DFT results

r2SCAN+rVV10 run on α-cristobalite SiO2(101) with 2.4 OSiMe3 and 2.4 OH per nm², N atom (in F2N; bonded to 2 F, and to C of the surface) of reacted NF3 (split into CH3F2N (with CH3 from the slab, with no bond to the surface) and F (on Si)), coverage 0.61 per nm² (remark: one of several forms of this termination; other products may be lower) finished: N–F bond length = 1.42 angstrom, d(N–C_surf) = 1.45 angstrom, height z (z = 0 at the top heavy atom of the adsorbate-free surface) = -0.2 angstrom
r2SCAN+rVV10 run on bare Cu(111), N atom (in FN; bonded to F, and to 3 Cu of the surface) of reacted NF3 (split into FN (on Cu) and 2 × F (on Cu)), coverage 1.14 per nm² (remark: other products may be lower) finished: N–F bond length = 1.41 angstrom, length of the shortest bond from nitrogen to surface copper = 1.88 angstrom, longest N–Cu bond length to the surface = 1.89 angstrom, height z (z = 0 at the top heavy atom of the adsorbate-free surface) = 1.2 angstrom